Relaxed structures from a DFT study of interstitial H near the interface of amorphous Al2O3 on monolayer MoS2

They can include metastable forms and reference structures, such as a clean host or a free molecule. Learned potentials proposed many of the starting structures, and made any amorphous part.

A periodic cell (Al60H9Mo16O94S32, charge +1), relaxed in r2SCAN+rVV10:
211
Lattice="12.6898 0 0 0 10.9897 0 0 0 19.6064" pbc="T T T"
S 3.633 1.642 1.528
S 6.802 1.639 1.529
S 9.97 1.638 1.536
S 5.214 4.382 1.528
S 8.385 4.385 1.525
S 11.566 4.386 1.522
S 0.461 7.133 1.505
S 3.642 7.122 1.518
S 6.801 7.13 1.532
S 9.962 7.142 1.523
S 2.059 9.875 1.536
S 5.224 9.879 1.528
S 8.384 9.88 1.531
S 11.526 9.881 1.544
S 0.43 1.65 1.601
S 2.037 4.381 1.551
Mo 2.051 0.728 3.088
Mo 5.216 0.722 3.086
Mo 8.382 0.72 3.09
Mo 11.545 0.715 3.108
Mo 0.452 3.49 3.119
Mo 3.631 3.469 3.095
Mo 6.801 3.47 3.089
Mo 9.976 3.48 3.085
Mo 2.047 6.223 3.076
Mo 5.217 6.208 3.088
Mo 8.388 6.214 3.083
Mo 11.562 6.226 3.064
Mo 3.646 8.949 3.079
Mo 0.443 8.959 3.07
Mo 6.807 8.965 3.09
Mo 9.963 8.966 3.099
S 3.634 1.632 4.641
S 6.798 1.638 4.65
S 9.965 1.65 4.644
S 8.389 4.385 4.648
S 11.551 4.424 4.629
S 0.457 7.135 4.63
S 3.632 7.126 4.644
S 6.803 7.129 4.646
S 9.978 7.13 4.638
S 2.038 9.856 4.598
S 5.217 9.879 4.645
S 0.456 1.64 4.66
S 2.05 4.408 4.655
S 5.217 4.38 4.652
S 8.383 9.882 4.658
S 11.562 9.87 4.651
H 1.972 10.646 6.57
H 8.316 6.973 6.763
H 8.973 1.954 7.048
H 3.183 2.331 7.3
O 2.212 2.644 7.348
O 11.344 3.534 7.327
O 2.245 10.913 7.463
O 10.494 9.151 7.592
O 11.648 6.611 7.713
O 8.506 6.888 7.71
O 12.302 0.673 7.792
O 4.675 2.041 7.781
O 9.39 1.655 7.862
O 0.709 8.92 7.892
O 6.628 4.557 8.035
Al 11.182 2.043 8.14
O 3.842 4.795 8.087
Al 11.99 4.909 8.098
O 1.059 5.359 8.062
Al 11.93 9.909 8.133
Al 1.3 1.329 8.213
Al 10.202 7.567 8.172
Al 0.755 7.16 8.301
O 2.703 7.591 8.326
Al 5.231 3.601 8.397
Al 2.189 4.07 8.453
Al 2.489 9.394 8.481
O 4.503 9.899 8.46
Al 7.119 6.078 8.611
O 5.61 7.15 8.577
Al 5.099 0.623 8.714
Al 3.951 6.427 8.724
O 6.769 1.083 9.147
O 0.475 2.772 9.213
Al 8.484 1.42 9.394
Al 5.539 8.746 9.358
O 2.342 1.11 9.653
O 11.564 4.852 9.836
O 10.842 1.958 9.914
O 10.108 7.259 9.892
O 11.882 9.95 9.927
O 0.255 7.347 10.041
O 2.611 3.778 10.146
O 9.316 0.078 10.178
O 5.225 3.364 10.195
O 7.611 6.216 10.312
O 6.889 9.364 10.258
O 2.071 9.667 10.265
O 4.824 0.518 10.547
O 3.708 6.139 10.494
Al 1.607 2.404 10.633
O 7.986 2.593 10.641
Al 11.77 3.295 10.648
Al 11.522 6.409 10.725
Al 11.146 0.334 10.799
Al 0.42 8.974 10.776
Al 6.183 1.923 10.883
O 4.657 8.576 10.88
Al 3.075 0.158 10.967
Al 3.997 4.427 11.1
Al 8.226 10.119 11.125
Al 8.947 7.188 11.328
O 0.129 0.882 11.381
Al 3.589 7.461 11.64
Al 5.605 9.982 11.744
O 0.472 3.237 11.831
Al 6.853 5.624 11.78
O 9.202 8.868 11.874
O 7.033 0.21 12.008
O 10.542 3.564 12.011
O 2.597 1.679 12.137
Al 8.825 3.141 12.058
O 10.272 6.28 12.107
O 12.597 5.729 12.216
O 1.885 7.974 12.245
O 5.318 4.991 12.264
O 12.148 8.518 12.334
O 3.815 10.297 12.431
O 10.613 10.879 12.501
O 5.833 2.304 12.645
O 2.869 4.399 12.633
O 7.701 4.334 12.692
O 7.748 6.82 12.739
H 2.103 8.816 12.686
Al 0.733 1.545 12.893
Al 0.997 4.44 13.085
Al 10.925 4.956 13.092
Al 10.592 9.18 13.092
O 8.805 1.837 13.213
Al 0.404 7.158 13.162
O 6.18 9.058 13.186
O 4.054 7.121 13.345
Al 7.067 1.274 13.642
Al 3.205 2.732 13.617
Al 10.303 1.091 13.722
Al 6.076 3.846 13.702
O 1.415 0.03 13.78
Al 3.161 10.872 13.907
Al 3.378 5.597 14.044
O 11.997 1.568 14.078
O 1.471 2.873 14.129
Al 8.095 5.764 14.119
O 1.553 5.919 14.116
Al 4.925 8.418 14.199
O 12.177 4.377 14.295
O 9.629 4.84 14.316
O 4.32 3.924 14.495
O 9.446 8.679 14.492
O 3.753 1.333 14.673
O 12.06 7.163 14.662
O 6.861 2.646 14.836
O 6.54 5.286 14.809
Al 7.501 9.171 14.79
O 6.944 10.927 14.823
O 3.65 9.509 14.939
O 11.692 9.759 14.854
Al 0.248 10.956 15.091
O 9.773 0.456 15.226
Al 12.588 2.844 15.382
O 6.037 8.274 15.525
Al 0.024 5.653 15.69
O 8.442 6.602 15.734
O 3.619 5.894 15.831
Al 10.102 7.157 15.784
Al 9.897 4.368 16.042
Al 12.529 8.389 15.997
Al 10.017 9.829 16.049
O 1.139 9.629 16.148
O 10.799 2.843 16.217
O 0.496 1.301 16.251
Al 4.406 4.364 16.278
Al 4.081 1.466 16.438
O 10.99 5.698 16.413
O 0.667 4.131 16.475
Al 2.864 9.548 16.523
O 8.243 9.652 16.462
Al 7.02 2.78 16.605
Al 7.081 5.536 16.608
O 0.945 7.013 16.615
Al 7.062 0.048 16.674
Al 9.854 1.422 16.698
O 3.342 3.038 16.83
O 8.328 4.159 16.786
O 10.895 8.381 16.77
O 5.736 1.346 16.905
O 5.901 4.114 17.06
Al 2.62 6.644 17.133
O 2.994 0.225 17.198
O 8.163 1.467 17.156
Al 5.564 8.105 17.217
O 3.623 8.166 17.333
O 10.589 0.018 17.476
Al 1.954 3.847 17.633
Al 1.349 0.818 17.69
O 6.303 6.669 17.691
O 5.935 9.816 17.709
H 11.341 10.844 18.077
O 2.608 5.313 18.218
H 5.46 10.238 18.435
O 1.507 2.386 18.565
O 0.339 10.789 18.63
H 0.627 10.127 19.259
H 1.007 2.382 19.404

A periodic cell (Al60H9Mo16O94S32, net moment 1 μB), relaxed in r2SCAN+rVV10:
211
Lattice="12.6898 0 0 0 10.9897 0 0 0 19.6064" pbc="T T T"
S 3.682 1.468 1.514
S 6.855 1.467 1.521
S 10.023 1.463 1.53
S 2.089 4.21 1.536
S 5.267 4.21 1.517
S 8.438 4.211 1.523
S 11.616 4.21 1.516
S 0.506 6.959 1.496
S 3.692 6.954 1.503
S 6.855 6.958 1.521
S 10.015 6.968 1.518
S 2.105 9.704 1.516
S 5.273 9.707 1.517
S 8.437 9.71 1.524
S 11.581 9.709 1.533
S 0.483 1.475 1.595
Mo 2.102 0.549 3.075
Mo 8.433 0.55 3.084
Mo 11.597 0.54 3.1
Mo 5.266 0.551 3.073
Mo 0.505 3.317 3.109
Mo 3.682 3.298 3.08
Mo 6.85 3.297 3.08
Mo 10.028 3.302 3.08
Mo 5.267 6.039 3.074
Mo 8.438 6.042 3.077
Mo 11.611 6.05 3.061
Mo 2.099 6.052 3.058
Mo 0.495 8.788 3.055
Mo 3.692 8.78 3.066
Mo 6.855 8.793 3.078
Mo 10.016 8.794 3.09
S 0.511 1.465 4.647
S 3.685 1.461 4.625
S 6.845 1.466 4.639
S 10.018 1.471 4.641
S 2.105 4.242 4.634
S 5.265 4.211 4.638
S 8.438 4.212 4.639
S 11.604 4.24 4.62
S 0.512 6.964 4.614
S 3.683 6.955 4.628
S 6.85 6.959 4.633
S 10.028 6.958 4.629
S 2.09 9.68 4.587
S 5.265 9.708 4.63
S 8.432 9.709 4.646
S 11.614 9.692 4.641
H 1.915 10.625 6.545
H 8.33 7.012 6.788
H 3.285 2.389 7.254
H 9.245 2.497 7.275
O 2.305 2.683 7.267
O 11.331 3.651 7.353
O 2.304 10.94 7.373
O 4.745 2.091 7.741
O 11.643 6.676 7.663
O 8.517 6.952 7.735
O 10.543 9.228 7.678
O 12.366 0.715 7.818
O 0.755 8.975 7.816
O 9.53 1.852 7.933
O 6.647 4.616 8.027
O 1.069 5.417 8.029
Al 1.397 1.362 8.134
O 3.843 4.83 8.075
Al 11.994 5.009 8.15
Al 10.23 7.62 8.212
Al 12.012 9.96 8.207
Al 11.406 2.192 8.28
Al 0.777 7.223 8.268
O 2.733 7.637 8.283
Al 5.244 3.66 8.399
Al 2.167 4.087 8.428
Al 2.541 9.442 8.444
O 4.547 9.958 8.413
Al 7.116 6.138 8.635
O 5.61 7.194 8.56
Al 5.169 0.677 8.692
Al 3.951 6.459 8.737
O 0.528 2.816 9.032
O 6.828 1.181 9.135
Al 8.538 1.547 9.39
Al 5.521 8.785 9.356
O 2.368 1.175 9.605
O 11.573 4.966 9.89
O 10.095 7.294 9.909
O 10.962 2.075 10.039
O 0.218 7.397 9.953
O 12.026 9.991 9.997
O 9.371 0.177 10.126
O 2.574 3.813 10.13
O 5.218 3.428 10.189
O 6.878 9.449 10.202
O 2.153 9.737 10.194
O 7.573 6.279 10.342
O 4.85 0.601 10.495
O 3.714 6.196 10.489
Al 1.536 2.426 10.588
O 8.022 2.688 10.665
Al 11.218 0.383 10.802
Al 11.634 3.501 10.837
Al 11.536 6.566 10.839
Al 3.103 0.226 10.931
Al 6.201 1.991 10.878
O 4.648 8.617 10.874
Al 0.597 8.891 10.892
Al 8.229 10.215 11.037
Al 3.959 4.491 11.097
O 0.224 0.957 11.343
Al 8.911 7.248 11.328
Al 3.428 7.581 11.609
Al 5.601 10.037 11.724
O 0.436 3.296 11.804
Al 6.813 5.716 11.828
O 9.167 8.945 11.766
O 7.041 0.274 11.971
O 1.764 7.938 12.024
O 2.589 1.736 12.105
Al 8.8 3.238 12.126
O 10.485 3.727 12.15
O 10.2 6.358 12.147
O 5.298 5.027 12.282
O 12.553 5.794 12.301
O 12.015 8.433 12.262
O 3.873 10.413 12.399
O 10.632 10.937 12.455
O 5.857 2.369 12.635
O 2.845 4.434 12.624
O 7.684 4.431 12.741
O 7.711 6.912 12.774
Al 0.768 1.584 12.908
Al 10.53 9.214 13.015
Al 0.96 4.483 13.103
O 8.792 1.886 13.228
Al 10.942 5.168 13.232
Al 0.519 7.306 13.224
O 6.152 9.12 13.17
O 3.98 7.17 13.308
Al 7.051 1.333 13.634
Al 3.196 2.765 13.592
Al 10.283 1.106 13.71
Al 6.07 3.915 13.712
O 1.391 0.085 13.79
Al 3.124 10.87 13.864
O 11.979 1.585 14.043
Al 3.335 5.646 14.025
O 1.459 2.893 14.109
Al 4.871 8.45 14.148
O 1.517 5.878 14.171
Al 8.106 5.87 14.165
O 12.147 4.347 14.342
O 9.284 8.927 14.346
O 9.62 4.918 14.421
H 1.018 8.356 14.404
O 4.315 3.952 14.482
O 3.728 1.347 14.636
O 11.737 6.934 14.681
Al 7.454 9.238 14.706
O 11.658 9.751 14.741
O 6.889 0.001 14.807
O 6.847 2.703 14.845
O 6.55 5.356 14.846
O 3.605 9.532 14.919
Al 0.179 10.974 15.052
O 9.769 0.464 15.216
Al 12.546 2.836 15.382
O 5.994 8.293 15.473
Al 12.677 5.597 15.729
Al 12.569 8.373 15.721
O 3.608 5.914 15.826
O 8.496 6.687 15.784
Al 10.236 6.98 15.905
Al 9.944 9.774 15.942
Al 9.87 4.317 16.11
O 0.422 1.302 16.232
O 10.755 2.797 16.232
Al 4.39 4.382 16.255
O 1.026 9.757 16.321
Al 4.044 1.473 16.396
O 8.176 9.691 16.444
O 0.648 4.081 16.496
Al 2.789 9.551 16.478
Al 6.984 2.818 16.615
Al 7.073 5.59 16.629
O 11.003 5.551 16.642
O 0.886 7.004 16.57
Al 7.012 0.079 16.651
Al 9.812 1.38 16.699
O 10.916 8.394 16.664
O 3.338 3.051 16.815
O 8.29 4.19 16.841
O 5.695 1.384 16.901
O 5.872 4.164 17.074
Al 2.557 6.635 17.095
O 2.987 0.221 17.166
O 8.123 1.489 17.153
Al 5.509 8.137 17.156
O 3.557 8.174 17.303
O 10.524 10.969 17.484
Al 1.283 0.691 17.617
Al 1.937 3.798 17.63
O 6.286 6.738 17.698
O 5.864 9.851 17.671
H 11.258 10.848 18.102
O 2.533 5.306 18.205
H 5.258 10.321 18.252
O 1.499 2.289 18.519
H 0.325 9.846 18.667
O 0.39 10.794 18.815
H 0.99 2.285 19.346

A periodic cell (Al60H9Mo16O94S32, charge -1), relaxed in r2SCAN+rVV10:
211
Lattice="12.6898 0 0 0 10.9897 0 0 0 19.6064" pbc="T T T"
S 3.708 1.807 1.405
S 0.46 7.235 1.448
S 6.815 1.78 1.485
S 9.963 1.772 1.473
S 2.035 4.494 1.501
S 5.227 4.53 1.485
S 8.395 4.519 1.491
S 11.571 4.494 1.491
S 3.633 7.26 1.482
S 6.805 7.278 1.498
S 9.959 7.254 1.491
S 2.011 10.034 1.537
S 5.21 10.017 1.493
S 8.368 10.013 1.499
S 11.492 9.981 1.52
S 0.436 1.705 1.608
Mo 5.211 0.892 3.039
Mo 3.659 3.575 3.04
Mo 6.807 3.609 3.045
Mo 9.974 3.588 3.049
Mo 2.038 6.342 3.033
Mo 8.379 6.344 3.049
Mo 11.58 6.344 3.033
Mo 5.228 6.356 3.049
Mo 0.372 9.017 3.043
Mo 3.622 9.083 3.04
Mo 11.456 0.807 3.077
Mo 8.396 0.873 3.05
Mo 2.215 0.952 3.051
Mo 0.451 3.589 3.074
Mo 6.791 9.102 3.056
Mo 9.936 9.076 3.07
S 1.991 10.027 4.528
S 0.465 1.71 4.59
S 6.805 1.781 4.605
S 9.948 1.785 4.636
S 2.058 4.514 4.595
S 5.223 4.521 4.604
S 8.392 4.516 4.604
S 11.562 4.528 4.589
S 0.465 7.227 4.619
S 9.97 7.238 4.61
S 3.621 7.262 4.599
S 6.804 7.272 4.615
S 5.196 10.024 4.595
S 8.362 10.02 4.621
S 11.528 9.973 4.622
S 3.712 1.808 4.663
H 2.066 10.688 6.505
H 8.308 6.975 6.754
H 9.048 1.815 6.973
H 3.183 2.313 7.267
O 11.409 3.481 7.326
O 2.228 2.626 7.369
O 2.274 10.904 7.438
O 11.689 6.558 7.7
O 8.514 6.87 7.699
O 10.534 9.116 7.707
O 9.436 1.622 7.836
O 4.721 2.033 7.833
O 12.331 0.617 7.866
O 0.757 8.881 7.904
Al 11.213 1.999 8.132
O 6.685 4.525 8.062
O 3.895 4.778 8.111
Al 12.042 4.857 8.082
O 1.105 5.327 8.083
Al 10.231 7.498 8.145
Al 1.327 1.296 8.22
Al 11.988 9.851 8.209
Al 0.779 7.122 8.278
O 2.743 7.561 8.322
Al 5.281 3.59 8.417
Al 2.548 9.374 8.404
O 4.547 9.892 8.419
Al 2.253 4.053 8.45
Al 7.141 6.059 8.613
O 5.633 7.118 8.581
Al 5.178 0.602 8.7
Al 3.978 6.404 8.758
O 6.843 1.078 9.164
O 0.494 2.727 9.254
Al 5.528 8.72 9.334
Al 8.567 1.438 9.386
O 2.35 1.082 9.67
O 11.613 4.785 9.83
O 10.831 1.934 9.914
O 10.111 7.101 9.852
O 0.237 7.297 10.027
O 12.014 9.865 10.023
O 9.366 0.044 10.136
O 2.662 3.749 10.142
O 5.295 3.399 10.235
O 6.873 9.368 10.199
O 2.203 9.636 10.194
O 7.59 6.184 10.341
O 4.871 0.528 10.524
O 3.721 6.145 10.53
Al 1.654 2.389 10.647
O 8.049 2.585 10.649
Al 11.817 3.232 10.654
Al 11.553 6.325 10.697
Al 11.182 0.276 10.789
Al 0.66 8.858 10.79
Al 3.136 0.134 10.943
Al 6.237 1.921 10.885
O 4.668 8.563 10.861
Al 8.206 10.12 11.02
Al 4.027 4.428 11.113
Al 8.959 7.101 11.272
O 0.085 0.894 11.415
Al 3.448 7.565 11.612
O 9.166 8.813 11.685
Al 5.62 9.955 11.732
Al 6.851 5.618 11.842
O 0.517 3.218 11.851
O 7.073 0.182 11.995
O 10.586 3.607 12.023
O 2.593 1.611 12.149
Al 8.874 3.152 12.068
O 10.352 6.358 12.143
O 1.764 7.958 12.113
O 12.635 5.696 12.255
O 5.314 4.997 12.371
O 3.879 10.299 12.407
O 12.129 8.639 12.498
O 10.586 10.833 12.492
O 2.945 4.269 12.622
O 5.886 2.288 12.657
O 7.731 4.321 12.698
O 7.815 6.803 12.757
Al 0.749 1.513 12.911
Al 10.34 9.139 12.973
H 12.554 9.345 13.027
Al 1.075 4.376 13.113
Al 11.004 4.995 13.122
O 8.847 1.832 13.206
Al 0.653 7.05 13.193
O 6.2 9.044 13.181
O 4.04 7.147 13.263
Al 7.108 1.262 13.644
Al 3.253 2.67 13.646
Al 10.322 1.052 13.728
Al 6.109 3.82 13.763
O 1.366 10.946 13.773
Al 3.123 10.772 13.864
Al 3.576 5.533 13.954
O 12.006 1.541 14.095
O 1.723 5.809 14.085
O 1.499 2.813 14.152
Al 8.178 5.792 14.164
Al 4.923 8.379 14.173
O 9.688 4.84 14.345
O 12.227 4.358 14.354
O 9.275 8.898 14.354
O 3.753 1.227 14.642
O 4.351 3.861 14.563
O 12.299 7.097 14.672
Al 7.469 9.21 14.739
O 6.621 5.282 14.81
O 6.934 10.939 14.841
O 6.926 2.624 14.852
O 3.663 9.461 14.929
O 11.69 9.721 14.959
O 9.765 0.454 15.23
Al 0.275 10.894 15.158
Al 12.624 2.784 15.408
O 6.05 8.261 15.504
Al 0.075 5.595 15.737
O 3.8 5.981 15.705
O 8.464 6.593 15.843
Al 9.909 4.247 16.027
Al 12.552 8.316 15.984
Al 10 9.779 15.95
O 1.185 9.524 16.107
O 10.825 2.763 16.242
O 0.543 1.248 16.279
Al 4.103 1.372 16.398
O 0.691 4.069 16.529
Al 4.271 4.389 16.461
Al 9.993 6.94 16.491
Al 2.897 9.498 16.522
O 8.248 9.614 16.47
Al 7.002 2.727 16.624
Al 7.029 5.461 16.613
O 11.022 5.553 16.571
Al 7.077 0.007 16.704
Al 9.863 1.347 16.737
O 1 6.904 16.704
O 3.311 2.885 16.788
O 8.333 4.125 16.786
O 10.901 8.328 16.802
O 5.751 1.304 16.895
O 5.869 4.07 17.036
Al 2.736 6.611 17.008
O 3.017 0.155 17.194
O 8.172 1.433 17.185
Al 5.596 8.077 17.202
O 3.669 8.127 17.324
O 10.601 10.918 17.452
Al 1.989 3.707 17.645
Al 1.391 0.756 17.737
O 6.316 6.633 17.684
O 5.951 9.775 17.725
O 2.993 5.111 17.873
H 11.348 10.74 18.058
H 5.574 10.124 18.547
O 0.372 10.627 18.535
O 1.508 2.313 18.614
H 0.603 10.207 19.37
H 1.027 2.284 19.489

A periodic cell (Al60H9Mo16O94S32, charge +1), relaxed in r2SCAN+rVV10:
211
Lattice="12.6898 0 0 0 10.9897 0 0 0 19.6064" pbc="T T T"
S 3.625 1.673 1.533
S 6.793 1.671 1.533
S 9.961 1.669 1.54
S 5.205 4.413 1.532
S 8.376 4.416 1.529
S 11.558 4.417 1.528
S 0.452 7.164 1.511
S 3.633 7.153 1.523
S 6.792 7.162 1.536
S 9.954 7.173 1.527
S 2.052 9.906 1.542
S 5.216 9.909 1.531
S 8.376 9.912 1.535
S 11.517 9.912 1.548
S 0.421 1.682 1.607
S 2.027 4.414 1.557
Mo 11.536 0.746 3.112
Mo 2.042 0.759 3.093
Mo 5.208 0.753 3.09
Mo 8.373 0.752 3.093
Mo 0.443 3.522 3.126
Mo 3.623 3.5 3.099
Mo 6.792 3.501 3.094
Mo 9.967 3.511 3.089
Mo 5.208 6.24 3.093
Mo 8.379 6.245 3.087
Mo 2.039 6.255 3.082
Mo 11.553 6.257 3.07
Mo 0.433 8.989 3.074
Mo 3.639 8.979 3.084
Mo 6.798 8.996 3.094
Mo 9.955 8.997 3.102
S 3.626 1.663 4.644
S 9.956 1.681 4.647
S 11.541 4.455 4.636
S 0.448 7.167 4.636
S 3.624 7.157 4.649
S 6.794 7.161 4.65
S 9.97 7.162 4.641
S 2.03 9.887 4.601
S 5.209 9.91 4.649
S 0.447 1.67 4.666
S 6.79 1.67 4.654
S 2.042 4.439 4.661
S 5.208 4.411 4.657
S 8.38 4.416 4.653
S 8.374 9.913 4.662
S 11.552 9.9 4.656
H 1.981 10.674 6.567
H 8.304 7.001 6.755
H 8.991 1.985 7.061
H 3.194 2.33 7.311
O 11.378 3.492 7.328
O 2.223 2.646 7.362
O 2.267 10.924 7.46
O 10.529 9.15 7.622
O 11.644 6.587 7.673
O 8.505 6.902 7.698
O 12.328 0.647 7.81
O 4.692 2.054 7.777
O 0.743 8.901 7.841
O 9.408 1.643 7.858
O 6.649 4.558 8.004
O 1.064 5.344 8.034
Al 11.195 2.002 8.14
O 3.865 4.81 8.09
Al 11.995 4.894 8.078
Al 1.312 1.325 8.226
Al 10.215 7.556 8.156
Al 11.979 9.876 8.175
Al 0.764 7.147 8.268
O 2.72 7.578 8.301
Al 5.252 3.615 8.39
Al 2.22 4.089 8.437
Al 2.513 9.381 8.44
O 4.531 9.898 8.429
Al 7.122 6.079 8.595
O 5.617 7.146 8.581
Al 5.133 0.621 8.681
Al 3.96 6.434 8.756
O 6.799 1.08 9.118
O 0.488 2.755 9.248
Al 8.51 1.394 9.391
Al 5.525 8.74 9.362
O 2.352 1.119 9.665
O 11.566 4.834 9.818
O 10.876 1.904 9.921
O 10.101 7.222 9.869
O 0.244 7.31 9.991
O 11.988 9.896 9.965
O 2.636 3.806 10.139
O 9.344 0.035 10.15
O 5.254 3.409 10.195
O 2.15 9.659 10.214
O 7.6 6.19 10.303
O 6.882 9.355 10.253
O 4.844 0.558 10.501
O 3.699 6.183 10.522
Al 1.666 2.431 10.627
O 8.008 2.563 10.639
Al 11.783 3.275 10.615
Al 11.525 6.396 10.706
Al 11.184 0.263 10.803
Al 0.556 8.865 10.847
Al 3.122 0.138 10.927
Al 6.184 1.933 10.859
O 4.646 8.583 10.886
Al 4.007 4.477 11.104
Al 8.232 10.103 11.095
Al 8.937 7.141 11.293
O 0.125 0.799 11.474
Al 3.423 7.576 11.636
Al 5.643 9.938 11.744
O 0.482 3.221 11.824
Al 6.839 5.611 11.778
O 9.169 8.824 11.83
O 7.057 0.177 12.009
O 10.568 3.538 11.999
Al 8.845 3.128 12.052
O 10.264 6.252 12.084
O 2.577 1.659 12.159
O 12.591 5.715 12.222
O 1.767 7.999 12.154
O 5.313 4.982 12.299
O 12.087 8.496 12.332
O 3.9 10.349 12.411
O 10.582 10.835 12.5
O 5.841 2.279 12.634
O 2.868 4.376 12.632
O 7.703 4.312 12.674
O 7.752 6.794 12.729
Al 0.699 1.647 12.869
Al 10.531 9.117 13.016
Al 1.004 4.456 13.075
Al 10.948 4.945 13.071
Al 0.464 7.187 13.116
O 8.825 1.826 13.211
O 6.203 9.021 13.197
H 1.065 10.184 13.188
O 4.006 7.137 13.317
Al 7.086 1.254 13.624
Al 3.208 2.722 13.613
Al 10.311 1.054 13.715
Al 6.086 3.825 13.694
O 1.414 10.891 13.769
Al 3.27 10.818 13.902
Al 3.395 5.599 14.018
O 12.03 1.51 14.118
O 1.468 2.842 14.127
Al 8.115 5.735 14.101
O 1.565 5.886 14.133
Al 4.94 8.358 14.191
O 12.193 4.35 14.283
O 9.647 4.806 14.292
O 4.328 3.893 14.494
O 9.469 8.664 14.469
O 12.115 7.173 14.65
O 3.687 1.306 14.696
O 6.875 2.623 14.823
O 6.56 5.264 14.804
Al 7.504 9.151 14.772
O 6.95 10.911 14.813
O 11.725 9.769 14.904
O 3.696 9.493 14.961
Al 0.204 0.007 15.195
O 9.782 0.448 15.227
Al 12.607 2.866 15.403
O 6.056 8.24 15.521
Al 0.08 5.671 15.651
O 8.479 6.575 15.714
O 3.66 5.897 15.81
Al 10.137 7.142 15.764
Al 9.926 4.361 16.022
Al 12.559 8.391 15.992
Al 10.041 9.812 16.033
O 10.829 2.832 16.219
O 1.169 9.657 16.166
O 0.576 1.34 16.276
Al 4.431 4.36 16.268
O 11.031 5.686 16.376
O 8.264 9.635 16.44
Al 4.094 1.463 16.453
O 0.703 4.148 16.47
Al 2.896 9.548 16.544
Al 7.039 2.765 16.591
Al 7.112 5.519 16.597
O 0.99 7.028 16.608
Al 7.082 0.031 16.661
Al 9.866 1.417 16.695
O 3.363 3.036 16.834
O 8.357 4.137 16.768
O 10.914 8.363 16.763
O 5.752 1.331 16.887
O 5.925 4.1 17.051
Al 2.661 6.646 17.118
O 3.031 0.22 17.238
O 8.178 1.451 17.154
Al 5.6 8.088 17.217
O 3.66 8.162 17.341
O 10.638 0.02 17.448
Al 1.983 3.86 17.634
Al 1.4 0.836 17.736
O 6.344 6.652 17.689
O 5.969 9.801 17.705
H 11.356 10.848 18.089
O 2.658 5.319 18.206
H 5.496 10.22 18.434
O 1.54 2.414 18.589
O 0.36 10.817 18.649
H 0.633 10.141 19.271
H 1.037 2.421 19.428
